Calculated properties

We ran DFT-r2SCAN on MoScC2 [P6_3/mmc, No. 194] and found that its volume is 11 Å³/atom.
We ran r²SCAN+rVV10 on HfEr2S5 [Pnma, No. 62] and found that its bulk modulus is 99 GPa.
We ran r²SCAN with the gap of HSE06, with independent particles on Mo4Ga3Se11 [P321, No. 150] and found that its highest principal refractive index at 1550 nm is 3.25.
When KHI2 [Pmmn] is calculated with r²SCANh, the formation energy is -0.8 eV/atom.
When Ta4SrO11 [P6_322, No. 182] is calculated with DFT-r2SCAN, the bulk modulus is 188 GPa.
When AgAu4I4Cl [I212121] is calculated with HSEsol, the net magnetic moment is 0.0 μB/atom.
We ran DFT-r2SCAN on Ag2SrGeS4 [I-42m, No. 121] and found that its density is 4.64 g/cm³, its energy above competing phases is -19 meV/atom and its cohesive energy is 3.78 eV/atom. Experimentally, it has a density of 4.688 g/cm³ (tetragonal, calculated from X-ray cell).
We ran r²SCAN+U, of the electrons alone, at long wavelengths on TaVO5 [Pnma] and found that its birefringence is 0.201 and its refractive index is 2.195.
When Ge4SbTe4 [P3m1] is calculated with DFT-HSE06, the calculated band gap is 0.4 eV.
When ScPt2In2 [P63/mmc] is calculated with DFT-r2SCAN, the shear modulus is 11 GPa and the Young's modulus is 32 GPa.
We ran r²SCAN+rVV10 on KPrSnTeSe2 [P3m1] and found that its volume is 32 Å³/atom.
When a (100) slab of Sn16O31 [Fmm2, No. 42] is calculated with DFT-r2SCAN, the surface energy is 1.3 J/m2.
When Zn2InNS2 [Cmc21] is calculated with r²SCAN+rVV10, the calculated band gap is 1.6 eV.
We ran DFT-r2SCAN on ZnAu4Sr [P-6m2, No. 187] and found that its spin polarisation of the current, negative for the minority spin is 0.00 %, its lowest plasma frequency of any direction is 5.00 eV, its highest plasma frequency of any direction is 7.60 eV, its resistivity times mean free path is 13.6 10⁻¹⁶ Ω m², its resistivity times mean free path, along the best axis is 8.7 10⁻¹⁶ Ω m² and its resistivity times mean free path, along the worst axis is 18.7 10⁻¹⁶ Ω m².
When Y2Ba4NaB8O18IBr2 [P4_2nm, No. 102] is calculated with DFT-r2SCAN, the density is 4.23 g/cm³, the energy above competing phases is 58 meV/atom and the cohesive energy is 6.26 eV/atom.
We ran DFT-HSE06 on Bi3La5O8Se4 [Amm2, No. 38] and found that its calculated least direct gap is 3.06 eV and its density is 7.45 g/cm³.